Cs$_2$NpNb$_3$O$_{12}$ (cesium neptunium niobium oxide) [R-3m] by HSE06 hybrid DFT => computed E$_g$ 2.55 eV
CaBi$_2$MnO$_6$ (calcium bismuth manganese oxide) [R3] by r2SCAN+U => ratio of bulk modulus to shear modulus 4.67, longitudinal elastic wave velocity (v$_l$) 4.12 km s⁻¹, S-wave velocity V$_S$ 1.68 km s⁻¹, mean acoustic wave velocity 1.91 km s⁻¹, Debye temperature (Θ$_D$) 239 K, κ$_L$,min 0.74 W m⁻¹ K⁻¹
Ti$_{10}$Sn$_6$B (titanium tin boride) [P-31m] by r2SCAN meta-GGA => formation energy from the elements -0.48 eV/atom
Zr$_2$CuZn$_2$ intermetallic [C2/m] by r2SCAN meta-GGA => magnetic moment per atom 0.11 μB per atom